Computed values

1. Al2 Cu1 Rh4 Sc1 (P4/mmm, tetragonal): r²SCAN R(450 nm) 51 %, R(550 nm) 55 %, R(633 nm) 50 %, R(650 nm) 50 %
2. Sc5HfAl4 (P4/mmm): r²SCAN R(450 nm) 54 %, R(550 nm) 56 %, R(633 nm) 57 %, R(650 nm) 57 %
3. Cu1 Ga1 La1 (Pnma, orthorhombic): r²SCAN R(450 nm) 60 %, R(550 nm) 56 %, R(633 nm) 55 %, R(650 nm) 56 %
4. Ba5AuIn4 (P4/mmm): r²SCAN R(450 nm) 57 %, R(550 nm) 63 %, R(633 nm) 62 %, R(650 nm) 62 %
5. Ge2 Mn1 Zr6 (P6̄2m, hexagonal): r²SCAN R(450 nm) 49 %, R(550 nm) 51 %, R(633 nm) 54 %, R(650 nm) 55 %
6. Ca1 In5 O8 (F4̄3m, cubic): r²SCAN R(450 nm) 6 %, R(550 nm) 3 %, R(633 nm) 6 %, R(650 nm) 8 %
7. Au4 In2 La1 Sc1 (R3̄m, rhombohedral): r²SCAN R(450 nm) 48 %, R(550 nm) 60 %, R(633 nm) 68 %, R(650 nm) 69 %
8. Ga9 Ni2 Sr1 (P6/mmm, hexagonal): r²SCAN R(450 nm) 68 %, R(550 nm) 68 %, R(633 nm) 69 %, R(650 nm) 70 %
9. Mg4 S8 Sc3 (C2/m, monoclinic): r²SCAN R(450 nm) 21 %, R(550 nm) 17 %, R(633 nm) 15 %, R(650 nm) 15 %
10. Nb1 Ni1 Ti2 (P4/mmm, tetragonal): r²SCAN R(450 nm) 52 %, R(550 nm) 56 %, R(633 nm) 63 %, R(650 nm) 64 %
11. Ir1 La1 Ni1 (P6̄m2, hexagonal): r²SCAN R(450 nm) 60 %, R(550 nm) 55 %, R(633 nm) 60 %, R(650 nm) 61 %
12. Ag2 Bi2 In1 (P2₁/m, monoclinic): r2SCAN+rVV10 R(450 nm) 76 %, R(550 nm) 75 %, R(633 nm) 75 %, R(650 nm) 76 %
13. C2 Cu1 Sn1 Zr4 (P6̄m2, hexagonal): r²SCAN R(450 nm) 46 %, R(550 nm) 51 %, R(633 nm) 44 %, R(650 nm) 43 %
14. Ga2 Mg3 Sn1 (P4/mmm, tetragonal): r²SCAN R(450 nm) 76 %, R(550 nm) 70 %, R(633 nm) 78 %, R(650 nm) 76 %
15. Ag12 Mg3 Zn1 (P4/mmm, tetragonal): r²SCAN R(450 nm) 52 %, R(550 nm) 91 %, R(633 nm) 95 %, R(650 nm) 96 %
16. Ni1 Sc1 Zn5 (P4/mmm, tetragonal): r²SCAN R(450 nm) 51 %, R(550 nm) 61 %, R(633 nm) 60 %, R(650 nm) 60 %
17. Pb1 Pd5 Si1 (P4/mmm, tetragonal): r²SCAN R(450 nm) 57 %, R(550 nm) 62 %, R(633 nm) 63 %, R(650 nm) 64 %
18. Ca1 P2 Pt7 Sb2 (I4/mmm, tetragonal): r²SCAN R(450 nm) 59 %, R(550 nm) 61 %, R(633 nm) 57 %, R(650 nm) 58 %
19. Zn6InGa2 (P4/mmm): r²SCAN R(450 nm) 80 %, R(550 nm) 81 %, R(633 nm) 83 %, R(650 nm) 84 %
20. S2 Se1 Y4 Zn1 (P2/m, monoclinic): r²SCAN R(450 nm) 36 %, R(550 nm) 43 %, R(633 nm) 49 %, R(650 nm) 50 %
21. Fe1 Mo1 Nb1 V1 (F4̄3m, cubic): r²SCAN R(450 nm) 58 %, R(550 nm) 58 %, R(633 nm) 60 %, R(650 nm) 61 %
22. Hf1 Ru4 Y3 (R3̄m, rhombohedral): r²SCAN R(450 nm) 37 %, R(550 nm) 45 %, R(633 nm) 49 %, R(650 nm) 49 %
23. Cu4 Dy3 Si4 (Immm, orthorhombic): r²SCAN R(450 nm) 47 %, R(550 nm) 45 %, R(633 nm) 50 %, R(650 nm) 50 %
24. C2 Ge1 In1 Zr4 (P6̄m2, hexagonal): r²SCAN R(450 nm) 44 %, R(550 nm) 50 %, R(633 nm) 52 %, R(650 nm) 52 %
25. ZnTi4N2S (P-6m2): r²SCAN R(450 nm) 52 %, R(550 nm) 54 %, R(633 nm) 53 %, R(650 nm) 53 %
26. C1 Nb1 Sc1 Sn1 (P6₃mc, hexagonal): r²SCAN R(450 nm) 47 %, R(550 nm) 53 %, R(633 nm) 51 %, R(650 nm) 51 %
27. Ba2 Ga2 In1 Sb4 (C2/m, monoclinic): r2SCAN+rVV10 R(450 nm) 48 %, R(550 nm) 47 %, R(633 nm) 45 %, R(650 nm) 44 %
28. Gd2 Li1 Ru1 (Fm3̄m, cubic): r²SCAN R(450 nm) 43 %, R(550 nm) 48 %, R(633 nm) 50 %, R(650 nm) 51 %
29. Ca1 Ga2 La1 Pt8 (P6/mmm, hexagonal): r²SCAN R(450 nm) 58 %, R(550 nm) 57 %, R(633 nm) 63 %, R(650 nm) 64 %
30. Mg1 P2 Ru2 (I4/mmm, tetragonal): r²SCAN R(450 nm) 45 %, R(550 nm) 41 %, R(633 nm) 40 %, R(650 nm) 40 %
31. Sn5PSe4 (I4/mmm): r2SCAN+rVV10 R(450 nm) 68 %, R(550 nm) 66 %, R(633 nm) 61 %, R(650 nm) 60 %
32. GaAl3 (I4/mmm): r²SCAN R(450 nm) 92 %, R(550 nm) 91 %, R(633 nm) 90 %, R(650 nm) 89 %